Calculated properties

compound, symmetry, functional, result
cubic Rb2HgNiF6, Fm-3m, r2SCAN+U, mean atomic spin moment of nickel including its induced spin density 2 Bohr magnetons
orthorhombic Sc5NbRu6, Immm, DFT (r2SCAN), unscreened Drude plasma frequency ħω_p 5.84 eV; unscreened plasma energy (minimum over polarisation directions) 5.60 eV; first (lowest) plasmon energy 11.33 eV; solar absorptivity of the opaque material 43 %; daylight transmission at 10 nm thickness 24 %; hyperbolic window width 0.00 eV